Simulation summary

| compound | symmetry | system | theory | theoretical E_g [eV] |
|---|---|---|---|---|
| triclinic Ga7Ge2 | P-1 | - | r2SCAN | 0.00 |
| orthorhombic Zn2WO5 | P212121 | ISPIN = 1 | r2SCAN | 3.40 |
| monoclinic CoPdZrO6 | P21/c | - | r²SCAN+U | 0.84 |
| orthorhombic MnFeAl2 | Pmmm | - | r2SCAN | 0.00 |